## formation of SiI2N(C(CH3)(NCH(CH3)2))(CH(CH3)2)* and I* from SiI3N(C(CH3)(NCH(CH3)2))(CH(CH3)2)* on the CoSi2(111) surface terminated by Si atoms
harmonic transition-state theory on rev-vdW-DF2 results
remark: this method missed its lab check on barriers
common logarithm of the rate constant of the back reaction in s⁻¹ per site, at 300 °C and unit coverages: -7.2
reactive sticking coefficient at 300 °C (log10): -5.2

## Rh [Fm-3m], free-standing 1.35 nm thick (110) film, 10 atomic layers
r2SCAN results
remark: magnetic here, unlike the bulk, perhaps spuriously; functionals differ widely on its moments
Fermi-level DOS per atom: 1.25 states/(eV atom)

## low-density amorphous structure of InGaZnO4 at 5.53 grams per cubic centimetre, Ga atom (bonded to 4 O; 3.88 Å from the defect) at an O vacancy holding two H (charge +2; as one H on metal and a hydroxyl; the missing O was bonded to 1 In and 2 Ga; nearest metals Ga at 1.7 Å, In at 2.2 Å, Ga at 2.5 Å, Zn at 3.0 Å and Ga at 3.5 Å)
r2SCAN results
remark: such values missed their lab check; a learned potential made the glass
C_Q (e²qQ/h) of ⁷¹Ga: -10.3 MHz
asymmetry parameter of the nuclear quadrupole interaction: 0.53

## CH3N(C)CH2CCH adsorbed on Ni(111)
optB88-vdW//rev-vdW-DF2 results
remark: the same calculation in rev-vdW-DF2 missed its lab check
formation energy referenced to gas-phase CH4, NH3 and H2: 4.89 eV

## TiSi2 (titanium silicide) [Fddd], F substituting for Si (FSi), with a the shortest axis and c the longest
PBEsol results
remark: not checked against measurements
formation energy relative to the most stable F site in the extreme Ti-rich limit, where a native defect has zero formation energy: 0.00 eV
formation energy relative to the most stable F site in the extreme Si-rich limit, where a native defect has zero formation energy: 1.80 eV
relative formation energy of F (most stable site = 0) at chemical potentials midway between the two limits: 0.00 eV

## gas-phase reaction WF6 + cyclo[OSiH2OSiH2OSiH2] → W(OSiH2OSiH2OSiH2F)F5, second reactant: a molecular model of a siloxane ring of three Si; surface modeled: silica
ωB97X-D3(BJ) results
entropy of activation at 298 K with respect to the free reactants (singlet channel, 1 bar standard state): -168.8 J/(mol K)
ΔE_ZPE (singlet TS minus separated reactants): 6.2 kJ/mol

## α-cristobalite SiO2(101) surface with 4.9 Si-CH3 groups per nm², O atom (in C5H8O2; bonded to C, and to Si of the surface; accepting an H bond from O) of reacted acetylacetone (enol) (turned into C6H11O2 (with CH3 from the slab, on Si)), coverage 0.61 per nm²
r2SCAN ΔSCF on r2SCAN+rVV10 geometries results
remark: its lab check passed, but had no case like this; other products may be lower
O 1s core ionization energy (relative to the vacuum level of the surface with no adsorbate, calibrated using one experimental peak): 536.79 eV
O 1s relative binding energy (substrate line set to zero): -0.03 eV
O 1s initial-state shift vs. the substrate line: 0.36 eV
final-state (screening) contribution to the O 1s binding energy shift from the substrate line: -0.39 eV

## interstitial O in amorphous In-Ga oxide (In:Ga = 1:1), at a site where it rests at charge 0 as a peroxide ion, with O bonded to Ga at 1.90 Å, In at 2.43 Å, and O bonded to In at 2.12 Å, In at 2.14 Å, Fermi level at the conduction band minimum, against ½O2
DD-PBE0 results
remark: a learned potential made the glass; not checked against measurements, and a related check on crystals missed; one site in one model
energy required to form the defect in charge state 0: 1.05 eV
energy required to form the defect in charge state -2: -1.18 eV

## adsorbed aluminum cluster of 6 atoms on clean monoclinic HfO2(-111), lowest form found, unreacted with the surface
PBEsol results
remark: the same calculation in r2SCAN+rVV10 missed its lab check; rests on an intact structure that is metastable against reacting with the surface
Eb = [n E_adatom/slab − E_cluster/slab − (n − 1) E_slab]/n: 0.67 eV
reaction energy for cluster(N) → cluster(N−1) + isolated adatom, all adsorbed: 1.08 eV

## amorphous SiOCN with 11% H (modelled as Si40O40N18C10H14), reaction Si-N + HCl → Si-Cl + H-N of one molecule with one Si-N bond, at one 1.72 Å bond picked as typical, with the attacked Si bonded to 2 O and 2 N, and the leaving N to 3 Si at angles of 122° and 127° to the bond
r2SCAN+rVV10 results
remark: this method missed its lab check on reaction energies; the glass is a bond-switching model; the attacked bond doesn't fully break
ΔG_rxn (25 °C, each gas at 1 bar): 1.81 eV
ΔG_rxn (400 °C, each gas at 1 bar): 2.41 eV
ΔG_rxn (900 °C, each gas at 1 bar): 3.19 eV

## Pt(111) with 8.4×10¹⁴ cm⁻² O adsorbed on the terrace, etch step *PtO + *O → PtO2(g) (the Pt is an adatom, and takes O from the terrace), 1.07 nm² cell
transition-state theory on RPBE//r2SCAN+rVV10 results
remark: not checked against measurements; the products lie above the transition state; the saddle may be that of another motion
base-10 logarithm of the rate constant over the barrier, in s⁻¹, at 25 °C: 7.0
base-10 logarithm of the rate constant over the barrier, in s⁻¹, at 250 °C: 9.5
base-10 logarithm of the rate constant over the barrier, in s⁻¹, at 600 °C: 10.9

## Si2H6* + F* → SiH3SiH2* + HF* on Si-terminated NbSi2(10-12)
RPBE//rev-vdW-DF2 results
remark: not checked against measurements
ΔE_rxn (species adsorbed separately): 0.42 eV

## Cu monomer on Mo(110) with a quarter of the first-layer atoms replaced by W
RPBE results
remark: the same calculation in r2SCAN+rVV10 missed its lab check on metal adatoms; the added element's arrangement is assumed
adatom adsorption energy E_ads (gas-phase atom as zero, negative if bound): -2.990 eV

## amorphous oxide with a metal composition of In:Ga:Zn = 2:2:1, O atom (bonded to 2 In, 1 Ga and 1 Zn; 3.01 Å from the defect) at interstitial H (charge -1; as H on metal; nearest metals In at 1.9 Å, In at 2.0 Å, Ga at 2.8 Å, Ga at 3.0 Å and In at 3.3 Å)
r2SCAN results
remark: such values missed their lab check; a learned potential made the glass; usually not the lowest form at this charge
NQCC C_Q for ¹⁷O: -1.69 MHz
asymmetry parameter of the nuclear quadrupole interaction: 0.64

## gas-phase dissociative ionization e⁻ + ScH(NHMe)2 → Sc(NHMe)2⁺ + H + 2 e⁻
B2GP-PLYP-D3(BJ)//ωB97X-D3(BJ) results
remark: not checked against measurements
0 K thermochemical threshold energy: 8.61 eV

## a-WO3 surface (4.1 OH nm⁻²) representing the native oxide of tungsten, inhibitor layer of bis(dimethylamino)dimethylsilane (bound by SiMe2(NMe2)2 + 2 H* → SiC4H13N* + C2H7N), 1.46 nm² cell
rev-vdW-DF2//r2SCAN+rVV10 results
remark: r2SCAN+rVV10 missed its lab check on layers' densities and losses; one patch of a glass that a learned potential made; the first product reacted further
areal density at saturation (limit: no sites left, or further molecules bound more than 1.1 eV less strongly than the first): 1.4 molecules per nm²

## bare (0001)-oriented α-Al2O3 substrate, ordered monolayer of the amine C10H6F17N (R-NH2 → RNH2*, R = 1H,1H,2H,2H-perfluorodecyl)
r2SCAN+rVV10 on rev-vdW-DF2 geometries results
remark: not checked against measurements; a small difference, which magnifies errors
grafting energy per additional molecule between grafting densities of 2.04 and 2.56 nm⁻² (negative = favourable): -2.4 eV
grafting energy per additional molecule between grafting densities of 2.56 and 3.41 nm⁻² (negative = favourable): -2.3 eV

## adatom on Co(0001), reaction Co* + 2 HCl(g) + 2 CO(g) → CoCl2(CO)2(g) + H2(g) at the added Co atom (originally bonded to 3 Co), 1.31 nm² cell
RPBE//r2SCAN+rVV10 results
remark: not checked against measurements; another spin state is close in energy
overall reaction energy, normalized per atom removed: -1.60 eV

## Y,Ga-codoped polar orthorhombic (Pca2_1) Hf0.5Zr0.5O2 with Y on 6.25% and Ga on 6.25% of the cation sites and compensating vacancies on 3.12% of the O sites, stress-free, one quasi-random Hf14Zr14Y2Ga2O62 cell, uniform polarization reversal with the polar and spacer layers swapping roles
r2SCAN results
remark: not checked against measurements; the band's highest image may be no saddle
ferroelectric switching barrier: 41.7 meV per formula unit

## Al vacancy on Al-terminated L12 Al3Sc(110), ideal cut, lowest-energy termination
PBEsol + transition-state theory with r2SCAN vibrations results
remark: the same calculation in r2SCAN missed its lab check on pure metals' adatoms
log10 of the surface-defect hopping diffusivity in cm²/s at 300 °C, transverse to [001]: -11.1
log10 of the mass-transfer surface diffusivity δs·Ds in cm^3/s across [001] at 100 °C, stoichiometric composition: -29.6
log10 of the mass-transfer surface diffusivity δs·Ds in cm^3/s across [001] at 300 °C, stoichiometric composition: -22.6
log10 of the mass-transfer surface diffusivity δs·Ds in cm^3/s across [001] at 400 °C, stoichiometric composition: -20.7

## Ge-I, substitutional Au (AuGe), charge -1
HSE06 results
remark: rough, as its electronic state depends on the k-points; the force constants are rough
Au self-force constant along the softest principal axis: 7.2 eV/Å²
middle eigenvalue of the on-site force-constant matrix of Au: 11.1 eV/Å²
on-site force constant of Au along the stiffest direction: 11.3 eV/Å²

## wurtzite GaN, Fe substituting for Ga (FeGa), charge 0, spin 5/2, about C3v symmetry, nucleus: Ga with 4 N at 1.95 Å, 3.18 Å from the atom with the most spin, mean of 3 alike
HSE06 results
remark: the isotropic part lacks core polarization
⁶⁹Ga isotropic hyperfine coupling: 4.33 MHz
Ga-69 dipolar hyperfine constant A_dip (A∥ = A_iso + 2A_dip): 1.01 MHz

## HfO2, tetragonal, S.G. P42/nmc, 50% of cation sites occupied by Zr, stress-free, one quasi-random Hf16Zr16O64 cell
LDA results
theoretical VBM–CBM gap (counting any defect levels): 4.16 eV

## initially bare bixbyite Y2O3(111), after replacing 3.1 O per nm² by 2 Cl each, removal of one surface atom as YCl3(g), 1.94 nm² cell
r2SCAN+rVV10 results
remark: not checked against measurements; a rebuilt layer, which a real surface needn't reach; an upper bound
ΔE_removal at the most favorable site found, with any ligands drawn from the surface: 7.52 eV